Crystal  Symmetry  Case  experiment  Functional  Remark  Result
MgY2AlN  P4/mmm, #123  -  -  PBEsol  -  mean density of states in a window of roughly ±0.4 eV centred on EF 0.254 states/eV per atom
UNi2P2  I4/mmm, #139  -  -  LDA  -  mean density of states in a window of roughly ±0.4 eV centred on EF 1.359 states/eV per atom; spin polarisation near the Fermi level 33.59 %; highest spin magnetic moment among all atomic sites 1.083 Bohr magnetons
ordered NbAs0.25P0.75  Pm, #6  selenium replacing arsenic (site 2 of 2), on 1 of 4 sublattice sites  -  HSE06  doubtful: the cell isn't fully relaxed  calculated HOMO-LUMO energy gap ΔEHL 0.000 eV
aluminum sulfide(100) surface  C2/m, #12  film thickness 22.3 Å  -  TM  -  VBM depth below vacuum 6.2 eV
ε-titanium monoxide  -  chromium replacing titanium (3-fold site), on 1 of 18 sublattice sites  -  r2SCAN  doubtful: differences from other cells or methods may come from unequal k-meshes, smearings or other settings  highest spin magnetic moment among all atomic sites 2.530 Bohr magnetons
TaMoSi(010) surface  Ima2, #46  film thickness 6.0 Å  -  HSE06  -  mean density of states in a window of roughly ±0.2 eV centred on EF 0.450 states/eV per atom
Mg2Zn6S7Se  P3m1, #156  -  -  DD-PBE0  -  calculated largest eigenvalue gap in the neighborhood of the Fermi level 3.099 eV; calculated HOMO-LUMO energy gap ΔEHL 3.099 eV
Y4InSnC2(11-20) surface  P-6m2, #187  film thickness 8.9 Å  -  HSE06  -  E_vac − EF 2.7 eV
Ba2Pt6SiAs(11-20) surface  R-3m, #166  film thickness 6.7 Å  -  r2SCAN  -  calculated energy gap 0.0 eV
NbMoS3Se  P1, #1  chlorine replacing selenium, on 1 of 6 sublattice sites  -  rev-vdW-DF2  -  mean density of states in a window of roughly ±0.4 eV centred on EF 0.482 states/eV per atom
ScZrRuFe  F-43m, #216  -  -  mBEEF  -  mean density of states in a window of roughly ±0.2 eV centred on EF 0.430 states/eV per atom; mean carrier speed at the Fermi energy 6.327 10⁵ m/s
Ca4Al5NiO13  P-42c  middle pair  -  HSE06  -  minimum Ni–Ni separation 4.406 angstrom
Al4N3P  Cmc2_1, #36  neutral hydrogen in an interstitial position, 48-atom cell, μi = μi(pure element)  -  LDA  doubtful: it includes the strain energy of another functional's geometry  formation energy 1.3 eV
ordered SrTe0.75Se1.25  P1, #1  -  -  MACE-MPA-0 (machine-learned potential)  -  volume per atom 33 Å³ per atom
VWC2  P4/mmm  -  -  SCAN  -  mean density of states in a window of roughly ±0.4 eV centred on EF 0.548 states/eV per atom
hexagonal-diamond germanium  P6_3/mmc, #194  substitutional lead impurity, on 1 of 48 sublattice sites  -  HSE06  -  substitutional energy 0.9 eV
ordered PtS1.5Se0.5  P2_1/m, #11  2D sheet, 1-layer  -  sX-LDA  -  calculated energy gap 1.8 eV
Mn2GaB2  Cmmm, #65  -  -  PBEsol  -  volume per atom 9 Å³ per atom
Ti3AgTe6(11-20) surface  R-3, #148  film thickness 9.8 Å  -  r2SCAN  -  E_vac − EF 5.0 eV
Ag2CdGeS4  Pmn2_1, #31  iron replacing silver, on 1 of 8 sublattice sites  undoped Ag2CdGeS4 (orthorhombic, Pna2_1, Pna21): band gap = 2.32 eV  DD-r2SCANH  doubtful: the moment doesn't fit the electron count, so bands are partly filled on this k-mesh  calculated largest eigenvalue gap in the neighborhood of the Fermi level 0.638 eV; calculated HOMO-LUMO energy gap ΔEHL 0.000 eV; net μ_spin per cell 3.25 Bohr magnetons; highest spin magnetic moment among all atomic sites 3.027 Bohr magnetons
Nb5Te(010) surface  Cmmm, #65  film thickness 13.7 Å  -  PBEsol  -  mean density of states in a window of roughly ±0.2 eV centred on EF 0.930 states/eV per atom
LaCo2SiP  I4mm  C substituting for P, 1 in 5  -  PBEsol  -  cell parameter a 3.854 angstrom; unit-cell parameter c 10.12 angstrom; average distance from the impurity site to the 4 nearest atoms 1.903 angstrom; per-atom volume change ΔV/V0 -1.034 %
Cu2HgSiSe4  Pmn21  Bi substituting for Cu, 1 in 8  -  HSE06  -  calculated largest eigenvalue gap in the neighborhood of the Fermi level 0.875 eV; calculated HOMO-LUMO energy gap ΔEHL 0.170 eV
Pa3As4  I-43d  neutral As vacancy, 28-atom cell  -  r2SCAN+SOC  -  mean density of states in a window of roughly ±0.4 eV centred on EF 1.973 states/eV per atom
V15Rh  Pm-3m, #221  neutral vanadium vacancy (site 3 of 4), vanadium-rich, 32 atoms/cell  -  HSE06  doubtful: it includes the strain energy of another functional's geometry  formation energy 2.9 eV
monoclinic Ba2CoSi2O7  -  neutral barium vacancy, periodic cell with 24 atoms  -  PBEsol+DMFT  -  largest screened d-shell local moment in the paramagnetic phase 3.741 Bohr magnetons; largest unscreened (instantaneous) d-shell local moment 3.771 Bohr magnetons
VTaO4  P2/c, #13  neutral oxygen self-interstitial, 24-atom cell, μi = μi(pure element)  -  optB88-vdW  doubtful: it includes the strain energy of another functional's geometry  formation energy 0.1 eV
ordered Mg0.8Zn0.2In  P-1, #2  neutral magnesium self-interstitial, 30-atom cell, μi = μi(pure element)  -  PET-MAD-S 1.6 (machine-learned potential)  doubtful: a label or description may not fit the structure that was computed  formation energy 0.5 eV
PtNi4Cu4(100) surface  I4/mmm, #139  film thickness 3.8 Å  -  HSE06  doubtful: it includes the strain energy of another functional's geometry  surface energy γ 1.2 J/m²
La3NOS2  C2/m  (110) surface, 7.8 Å film  -  HISS+SOC  -  VBM depth below vacuum 4.7 eV
Ca3AuIn3Ge2  P31m, #157  neutral gold antisite on the germanium site, periodic cell with 27 atoms  -  PBEsol  -  mean density of states in a window of roughly ±0.4 eV centred on EF 0.289 states/eV per atom
Ge2AlTaO6  -  bismuth replacing germanium in a sheet, on 1 of 6 sublattice sites  -  rSCAN  doubtful: it includes the strain energy of another functional's geometry  substitutional energy 2.1 eV